Calculated properties

According to RPBE//rev-vdW-DF2, the reaction CH2C(O)O* + O* → CHC(O)O* + OH* on Rh(111) (remark: not checked against measurements) has a reaction energy (each species adsorbed separately) of 0.41 eV.

At the HSE06 hybrid DFT level, interstitial Ti in diamond cubic Si (Fd-3m) (remark: a lower state may be missing; a charge may not be stable; this method missed its lab check) shows a highest stable charge of 2 e.

According to r2SCAN+rVV10, the reaction SiH4(g) + Cl* → H* + SiH3Cl(g) (exchange with a surface group; the two bonds swap partners) at a surface Ge atom on Cl-covered Ge(001)-2×1 (2.56 nm² cell) has a length of the new H-Ge bond in the product of 1.53 Å.

According to ωB97M-V/SMD//B3LYP-D4, the wet-etch reaction in which aqueous HF2⁻ breaks the Ge-Ge bond of germanium modeled as a Ge(GeH3)2F-GeH3 cluster (associative pathway, 3 additional explicit waters, etchant concentration 1 mol/L) (remark: this method missed its lab check; no saddle was found, so a constrained structure stands in for it) has a Gibbs energy of the first transition state relative to the separated reactants (Ge-F forms, 25 °C) of 46.4 kJ/mol.

According to HSE06 on r2SCAN geometries, an In atom (bonded to 6 O; 3.79 Å from the defect) at interstitial H (charge -1; as H on metal; nearest metals In at 1.8 Å, In at 2.1 Å, Zn at 2.2 Å, Zn at 2.8 Å and Ga at 3.0 Å) in amorphous indium gallium zinc oxide with an atomic ratio of In:Ga:Zn = 4:1:1 (remark: such values missed their lab check, which had only other elements; a learned potential made the glass; the structure isn't a minimum in HSE06; usually not the lowest form at this charge) has a quadrupole coupling C_Q of ¹¹⁵In of 361 MHz.

At the PBEsol on r2SCAN geometries level, dissolved Mo in Nb2N (P-31m) (rich limits set by the pure elements or spontaneous vacancies, ignoring other compounds) (remark: not checked against measurements; a lower, disordered structure isn't counted; this route is in doubt) shows an equilibrium activation energy of diffusion as an interstitial, from its most stable site (Nb-rich) of 7.01 eV and an equilibrium activation energy of diffusion as an interstitial, from its most stable site (N-rich) of 8.61 eV.

According to r2SCAN meta-GGA, an O atom (bonded to 1 In, 1 Ga and 1 Zn; 3.74 Å from the defect) (the lower in coupling of 2 such) at an O vacancy holding one H (charge +1; as H on metal; the missing O was bonded to 1 Ga and 2 Zn; nearest metals Ga at 1.9 Å, Zn at 2.1 Å, Zn at 2.2 Å, Zn at 3.0 Å and Ga at 3.0 Å) in low-density amorphous InGaZnO4 (5.24 g/cm³) (remark: such values missed their lab check; a learned potential made the glass; includes a lasting rearrangement of the glass) has a quadrupole coupling C_Q of ¹⁷O of 4.02 MHz and a field-gradient asymmetry η of 0.66.

At the PBE0-D3(BJ)//ωB97X-D3(BJ) level, the gas-phase ion-pair formation e⁻ + AlMe3(NH3) → AlMe3⁻ + NH3⁺ + e⁻ (remark: not checked against measurements) shows a thermochemical threshold energy at 0 K of 11.00 eV.

At the r2SCAN+rVV10 level, polar orthorhombic (Pca21) HfO2 with N on 9.38% of the anion sites and compensating vacancies on 4.69% of the O sites (stress-free, Hf32O55N6 cell) (remark: not checked against measurements) shows a Hill bulk modulus of 231 GPa and a Hill shear modulus of 103 GPa.

According to r2SCAN+rVV10, Hf0.5Zr0.5O2 (polar orthorhombic Pca2₁) doped with La on 6.25% of the cation sublattice and charge-balanced by vacancies on 1.56% of O sites (ε = +2% (biaxial), (111) film, Hf15Zr15La2O63 SQS supercell, uniform P reversal along the tetragonal-mediated path) (remark: not checked against measurements; the tetragonal structure is distorted) has a switching barrier of 42.7 meV per formula unit, an energy of the reversed state relative to the start, with the dopants left in place of 33.9 meV per formula unit, a spontaneous polarization (half the charge switched along c) of 41.8 μC/cm² and a spontaneous polarization (normal to the film) of 23.8 μC/cm².

At the scalar-relativistic r2SCAN level, a free pair of neutral tellurium and lutetium atoms (energy: CM frame, scattering: classical, potential: repulsive part, state: lowest found) (remark: not checked against measurements) shows a momentum-transfer cross section (at 100 eV) of 5.67 Å², a momentum-transfer cross section (at 300 eV) of 3.61 Å², a momentum-transfer cross section (at 1000 eV) of 2.05 Å² and a momentum-transfer cross section (at 3000 eV) of 1.15 Å².

At the r2SCAN with half a core hole level, an O atom (neighbours Ga at 1.80 Å (which has 4 O), In at 2.05 Å (6 O), In at 2.26 Å (5 O)) in amorphous indium gallium zinc oxide with an atomic ratio of In:Ga:Zn = 1:2:1 (defect-free, melt-quenched sample 4, broadened by 1 eV, energy scale aligned to the experimental peak of ZnO) (remark: such values missed their lab check; a learned potential made the glass) shows an onset of the O K-edge absorption (where the cross-section reaches 0.25 Mb) of 531.85 eV, a centroid of the O K-edge absorption (over 528 to 548 eV) of 538.62 eV, a peak energy of the O K-edge absorption (1st of 2 peaks) of 535.1 eV and a peak energy of the O K-edge absorption (2nd of 2 peaks) of 538.1 eV.

At the PBE0-D3(BJ)//ωB97X-D3(BJ) level, the gas-phase dissociation InMe(iPr) → In(iPr) + CH3 (remark: not checked against measurements) shows a bond dissociation energy at 0 K of 1.18 eV.

According to r2SCAN-D4//ωB97X-D3(BJ), the gas-phase dissociative electron attachment e⁻ + GaMe2(NCO) → GaMe2 + NCO⁻ (remark: not checked against measurements) has a thermochemical threshold energy at 0 K of 1.20 eV.

At the r2SCAN meta-GGA level, a substitutional Co impurity at the Ga site in zinc-blende GaAs shows a Bader charge of the Co atom (defect charge 0) of 0.50 e and a Bader charge of the Co atom (defect charge -1) of 0.53 e.

According to PBE0-D3(BJ)/SMD//B3LYP-D4, the aqueous oxidation of the Ge-Si bond of Ge(OSiH3)3-SiH3 (a cluster model of SiGe under its native oxide) by peracetic acid (3 further explicit waters, etchant at 1 mol/L, multistep oxidation) (remark: this method missed its lab check; the change with temperature is unreliable; ωB97M-V's barriers for Ge and SiGe are far above those from measured etch rates) has a log10 of the Eyring rate per bond in s⁻¹ (80 °C, 1 mol/L of etchant) of 4.7.

According to PBE0-D3(BJ), gaseous CrCp2 (remark: a ground state's spin is unsure) has an energy of the quintet relative to the triplet of 21.1 kJ/mol and an energy of the broken-symmetry singlet relative to the triplet of 43.0 kJ/mol.

At the HSE06 hybrid DFT level, Sm-doped tetragonal (P42/nmc) Hf0.5Zr0.5O2 with Sm on 6.25% of cation sites and compensating vacancies on 1.56% of O sites (zero pressure, one Hf15Zr15Sm2O63 SQS) (remark: not checked against measurements; the tetragonal cell is distorted, and is tetragonal only on average; 4f levels left out) shows a computed band gap (counting any defect levels) of 5.69 eV.

At the HSE06 hybrid DFT level, near-interfacial V_O defect with one H atom added, a-HfO2 on a-In2O3 (1.0 Å deep in a-HfO2, measured from interface 1) (remark: one site in one model; one charge is only metastable; the passivant doesn't stay bonded at the defect; a nearby site is lower; a lower state of another sort isn't counted; its depth differs with its charge; this method missed its lab check) shows a transition level above valence band of amorphous In2O3 (+3/+1) of 2.67 eV.

According to ωB97M-V//r2SCAN+rVV10, ZnEt2 adsorbed on β-Si3N4(0001) with 6.0 NH2 and 6.0 NH per nm² (coverage 0.67 per nm², intact) (remark: not checked against measurements) has an adsorption energy (negative if bound) of -0.76 eV.

At the r2SCAN+rVV10 level, a shorted capacitor of wurtzite AlN (0001) between Si-ended NiSi2(001) electrodes (8 cation planes thick, fluorite-type NiSi2 strained to fit the film, abrupt single-domain model) (remark: not checked against measurements; an electrode reconstructed) shows an out-of-plane electric field in the film (negative if it opposes the polarization) of 4.3 MV/cm.

At the HSE06 hybrid DFT level, a vacancy of Al next to interstitial H in wurtzite AlN (P63mc) (charge -1, spin 1/2, about Cs symmetry, nucleus: N with 4 Al at 1.89 to 1.90 Å, 2.88 Å from the atom with the most spin) shows a principal ¹⁴N hyperfine value (smallest in size) of 1.66 MHz, a principal ¹⁴N hyperfine value (middle in size) of 1.70 MHz, a principal ¹⁴N hyperfine value (largest in size) of 8.29 MHz and a core-polarization part of the isotropic ¹⁴N hyperfine coupling of -2.02 MHz.

At the r2SCAN+rVV10 level, AlN (wurtzite), Zn content 33.3% and Ta content 16.7% of cation sites (zero pressure, one Al24Zn16Ta8N48 SQS) shows a volume per cation site of 22.79 Å³, a c/a ratio of 1.567 and a mean internal parameter u of 0.3882.

At the ωB97M-V//r2SCAN+rVV10 level, the reaction O-H* + Ru(cymene)(chd) → O-Ru(cymene)(chd·H)* (Ru(cymene)(chd) = (1,3-cyclohexadiene)(p-cymene)ruthenium) on methylated amorphous SiO2 (a model of SiOCH), with 2.8 Si-CH3 and 1.4 OH per nm² (1.45 nm² cell) (remark: r2SCAN+rVV10 missed its lab check on barriers; a lower path may exist; one patch of a glass that a learned potential made; the slab may have a lower form) shows an activation barrier (from the adsorbed state) of 0.98 eV and a transition-state energy (relative to the separated reactants) of -0.10 eV.